Calculations on a lanthanum atom occupying a barium lattice site in ThCr2Si2-type BaFe2As2 (site fraction 1/5) with SCAN yield a near-Fermi-level density of states (DOS, window half-width ≈ 0.4 eV) of 0.750 states/eV per atom.

Calculations on an aluminum atom occupying a molybdenum lattice site in triclinic W2TiMoTe8 [P1, No. 1] (site fraction 1/4) with rev-vdW-DF2 yield a near-Fermi-level density of states (DOS, window half-width ≈ 0.4 eV) of 0.441 states/eV per atom.

With HSEsol, we obtain for a fluorine atom occupying a nitrogen lattice site in tetragonal La7BiSb2N2 [I4/mmm, No. 139] (25% F doping) a near-Fermi-level density of states (DOS, window half-width ≈ 0.4 eV) of 0.648 states/eV per atom.

Calculations on a neutral vacant sulfur site (site 2 of 3) in hexagonal TaMo3S6Se2 [P-6m2, No. 187] (48 atoms per supercell) with r2SCAN+D3(BJ) yield a near-Fermi-level density of states (DOS, window half-width ≈ 0.4 eV) of 0.245 states/eV per atom.

Calculations on a neutral vacant palladium site (7-fold site) in monoclinic Ca3Pd7Ag2 [C2/m, No. 12] (36 atoms per supercell) with HSE12s yield a near-Fermi-level density of states (DOS, window half-width ≈ 0.4 eV) of 0.266 states/eV per atom.

Calculations on tetragonal FeIr7 [I4/mmm, No. 139] with HSE06 hybrid DFT yield a near-Fermi-level density of states (DOS, window half-width ≈ 0.4 eV) of 0.578 states/eV per atom and a maximum spin magnetic moment on a single atom of 3.732 μB.

Calculations on hexagonal Hf2Al [P63/mmc, No. 194] with DFT-LDA yield a near-Fermi-level density of states (DOS, window half-width ≈ 0.4 eV) of 0.851 states/eV per atom.

With DFT-LDA, we obtain for PdAuSn4 [P4/mmm] a near-Fermi-level density of states (DOS, window half-width ≈ 0.4 eV) of 0.448 states/eV per atom.